Calculated properties

Si on Ga's site near the interface of amorphous SiO2 on amorphous InGaZnO4, 3.7 Å into the amorphous InGaZnO4 from interface 2, at a site bonded to 5 O by r²SCAN (remark: one site in one model; shallow levels aren't counted) → thermodynamically stable charge state for all Fermi levels in the gap of amorphous InGaZnO4 1 e